Simulation summary

LDA run on Ni4N (P-43m), +1% biaxial strain in the (001) plane finished: volume per atom = 10 Å³ per atom